We ran r²SCAN+rVV10 on RbCdGeAs2 (space group P-1) and found that its magnetic moment is 0.0 μB/atom.
When AgInTeSe (space group Cc) is calculated with r²SCAN+rVV10, the magnetic moment is 0.0 μB/atom.
We ran r²SCAN on Tb3Au2In3 (space group P-62m) (remark: 4f moments left out) and found that its magnetic moment is 0.0 μB/atom.
When Er3NiSn2 (space group Pnma) is calculated with r²SCAN+rVV10 (remark: 4f moments left out; the magnetic order is undecided), the magnetic moment is 0.1 μB/atom.
When Sr15SnGe16O48 (space group I4mm) is calculated with r²SCANh, the magnetic moment is 0.0 μB/atom.
When MnSn15Te16 (space group Im-3m) is calculated with r²SCAN+rVV10, the magnetic moment is 0.0 μB/atom.
When Pr2Ni12As7 (space group P-6) is calculated with r²SCAN (remark: 4f moments left out), the magnetic moment is 0.0 μB/atom.
We ran r²SCAN+rVV10 on Sr2CaUO6 (space group P21/c) and found that its magnetic moment is 0.0 μB/atom.
We ran r²SCAN on BaSBr (space group P21/c) and found that its magnetic moment is 0.0 μB/atom.
We ran r²SCAN+rVV10 on Ag2AlBS4 (space group I-4) and found that its magnetic moment is 0.0 μB/atom.
When KFeTi3O8 (space group Cm) is calculated with r²SCAN+U, the magnetic moment is 0.0 μB/atom.
When chalcopyrite silver aluminium selenide is calculated with HSE06, the magnetic moment is 0.0 μB/atom.